1. tetragonal Cs2TlTaSe4 (cesium thallium tantalum selenide) in I-42m, #121: LDA formation energy -0.93 eV/atom